Computed values

Formula & Space group & Theory & Remark & ZrN–ZrC mixing energy (Fm-3m endmembers as reference) [meV atom⁻¹] \\
\hline
Zr2CN & P4/mmm & WC & doubtful: it includes the strain energy of another functional's geometry & -44.48 \\